Computed values

[r²SCAN+rVV10] monoclinic silver cadmium indium sulfide (AgCdInS3) (space group #8): magnetization M = 0.0 μB per atom
[r2SCAN] tetragonal magnesium platinum silicide (MgPt2Si2) (space group #129): magnetization M = 0.0 μB per atom
[PBEsol] orthorhombic BCSc (space group #63), compare: mixture: volume V from the PBE functional revised for solids (PBEsol) = 10.47 Å³/atom, energy of formation ΔEf (GGA-PBEsol) = -0.554 eV atom⁻¹
[r²SCAN+rVV10] rhombohedral mercury cadmium sulfide (HgCd4S5) (space group #160): magnetization M = 0.0 μB per atom
[diffusion Monte Carlo on cohesion (with LDA's fixed nodes)] As2TeSe2 (space group Pmn21): E_coh (DMC) = 2.72 eV atom⁻¹
[r2SCAN] tetragonal magnesium tantalum nitride (MgTaN2) (space group #141): heat of formation = -1.3 eV atom⁻¹
[the RPA on the spins' coupling (on r²SCAN+U's orbitals)] rhombohedral Cr3H6KO14S2 (space group #166) (remark: too small to rank the orders): RPA ferromagnetic stabilization energy = -5 meV per magnetic atom
[r2SCAN] hexagonal N2SiTi3 (space group #194): heat of formation = -1.5 eV atom⁻¹
[r²SCAN+rVV10] hexagonal erbium niobium nitride (ErNbN2) (space group #194): crystallographic density Dx = 10.12 g/cm3, energy relative to competing phases = -46 meV atom⁻¹
[r²SCAN+rVV10] wurtzite BrLi: B0 = 22 GPa [measured: BrLi (Fm-3m): bulk modulus = 24.7 GPa]
[HSE06] tetragonal H2KNaO2 (space group #140): theoretical minimum direct band gap = 5.48 eV
[r2SCAN] orthorhombic calcium copper silicide (Ca2Cu2Si) (space group #71): crystallographic density Dx = 4.00 g/cm3, energy relative to competing phases = 18 meV atom⁻¹, cohesive energy per atom = 3.66 eV atom⁻¹, total density of states (TDOS) at EF = 0.36 per eV per atom
[r2SCAN] K2CaP2O6 (space group C2/m): heat of formation = -2.7 eV atom⁻¹
[r2SCAN] hexagonal zirconium cobalt germanide (ZrCo6Ge6) (space group #191), (10-11) slab, no spin: work function Φ = 4.9 eV
[r²SCAN+rVV10, quasi-harmonic to first order] stannite CdCu2SiTe4: r2SCAN-calculated average linear thermal expansivity at room temperature = 8.9 ppm/°C, mean linear CTE (300–1000 K, r2SCAN) = 9.3 ppm/°C, r2SCAN Grüneisen parameter γ at room temperature = 1.04, thermal pressure coefficient αK_T at room temperature calculated with r²SCAN = 1.49 MPa/K
[r2SCAN] HgTi3N2 (space group P63/mmc), (20-21) surface: surface formation energy = 1.8 J/m2